Calculated properties

Formula & System & Method & Remark & Quadrupole coupling C_Q of ¹⁷O [MHz] & Field-gradient asymmetry η \\
\hline
amorphous indium-gallium oxide (3:1 In:Ga) & O atom (bonded to 3 In; 3.36 Å from the defect) at an O vacancy holding one H (charge -1; as H on metal; the missing O was bonded to 4 In; nearest metals Ga at 1.6 Å, In at 2.2 Å, In at 2.3 Å, In at 2.6 Å and In at 3.7 Å) & DFT (r2SCAN) & such values missed their lab check; a learned potential made the glass; it may ionize in a larger cell; metals trap two of the electrons, and in HSE06 such forms are almost never as stable as charge +1 & 3.91 & 0.57 \\
amorphous In-Ga-Zn oxide (In:Ga:Zn = 2:1:1) & O atom (bonded to 1 Ga and 2 Zn; 3.06 Å from the defect) at interstitial H (charge -1; as H on metal; nearest metals Zn at 1.7 Å, Zn at 1.7 Å, In at 2.5 Å, Ga at 3.0 Å and Zn at 3.2 Å) & DFT (r2SCAN) & such values missed their lab check; a learned potential made the glass; usually not the lowest form at this charge & 4.18 & 0.86 \\